First-principles data

We ran DFT (r2SCAN) on a (301) slab of FePt₈ (space group I4/mmm) (remark: on (301), next to Pt) and found that its barrier to splitting adsorbed H2S in r2SCAN is 0.10 eV, its energy of H2S's fragments side by side in r2SCAN is -1.70 eV and its transition-state energy for splitting H2S in r2SCAN is -0.801 eV. We ran DFT (r2SCAN) on a (112) slab of Hf₃Ni₇Si₄ (space group C2/m) (remark: on (112), S nearest to Hf, H to Ni) and found that its barrier to splitting adsorbed H2S in r2SCAN is 0.23 eV and its transition-state energy for splitting H2S in r2SCAN is -0.763 eV. When a (301) slab of Pd₈Pb (space group I4/mmm) is calculated with DFT (r2SCAN) (remark: on (301), next to Pd), the barrier to splitting adsorbed H2S in r2SCAN is 0.10 eV, the energy of H2S's fragments side by side in r2SCAN is -1.82 eV and the transition-state energy for splitting H2S in r2SCAN is -0.681 eV. We ran DFT (r2SCAN) on a (11̄1) slab of ordered NiGe₀.₁₂₅Si₀.₈₇₅ (space group P1̄) (remark: on (1−11), next to Ni) and found that its barrier to splitting adsorbed H2S in r2SCAN is 0.50 eV and its transition-state energy for splitting H2S in r2SCAN is -0.277 eV. When the (31-2) surface of Pd4AuB (space group C2/m) is calculated with DFT (r2SCAN) (remark: on (31−2), next to Pd), the barrier to splitting adsorbed H2S in r2SCAN is 0.23 eV, the transition-state energy for splitting H2S in r2SCAN is -0.486 eV and the energy of H2S's fragments side by side in r2SCAN is -1.36 eV.